DFT results

1. Al2Ga2PAs2Sb (Cm): MS2 (remark: doubtful: it includes the strain energy of another functional's geometry) ΔH_mix relative to Ga4PAs2Sb (Cm) and Al4PAs2Sb (Cm) 12.78 meV/atom